Q: What does r²SCAN give for orthorhombic VMnRuPt in Pmmm?
A: The μ_0M_s is 0.62 T and the spin polarization at EF is -15 %.

Q: What does r²SCAN give for MnCo in Pmm2?
A: The magnetic moment per atom is 1.67 μB per atom.